Simulation summary

Compound & Space group & Case & Theory & Remark & Result \\
\hline
orthorhombic KPrF$_{4}$(101) surface & Pnma & top layer F, then half a plane of F, K, half a plane of F and Pr & r2SCAN & 4f levels left out & position of filled surface states above the valence band edge 0.28 eV; energy of the lowest unoccupied surface state below the CBM 1.10 eV; direction-averaged surface stress (tensile positive) 0.8 N/m \\
CrB-type YSi & - & Si$_{\mathrm{i}}$ diffusion, path: the easiest & r2SCAN on a learned potential's paths & - & E$_{mig}$ 0.77 eV \\
CsTmZnSe3 & Cmcm & Li on Zn's site & r2SCAN+rVV10 with HSE06 band edges & further charges may be stable & unpaired-spin count for q = 0 1; unpaired-spin count for q = -1 0.00 \\
LaPd & Cmcm & (110) surface, ending in Pd over La & r2SCAN & - & work function Φ 3.58 eV \\
(10$\bar{1}$0) AlLa$_3$MnS$_7$ surface & P6$_3$ & S-terminated, with S and La beneath, from the bulk band edges & r2SCAN & - & ionization potential 5.66 eV \\
orthorhombic Cs$_{2}$Te$_{3}$ & Cmc2$_{1}$ & fluorine incorporated on the tellurium sublattice, 8b lattice site, (x, y, z) = (0.25, 0.33, 0.85), growth limit where this defect forms most easily & r2SCAN+rVV10 with HSE06 band edges & - & E$_{form}$ at the VBM (q = +1) 0.44 eV; E$_{form}$ at the VBM (q = 0) 0.98 eV; E$_{form}$ at the VBM (q = -1) 1.80 eV \\
olivine Mg$_{2}$SiO$_{4}$ & - & fluorine incorporated on the oxygen sublattice, Wyckoff position 8d at (0.16, 0.53, 0.28) & HSE06 & - & (+/−) CTL above the VBM 5.38 eV; (+/−) CTL below the CBM 1.32 eV \\
orthorhombic Ca$_{2}$RuO$_{4}$(100) surface & Pbca & top layer O, then O and Ca$_{2}$Ru & r2SCAN & - & surface energy 1.20 J m-2 \\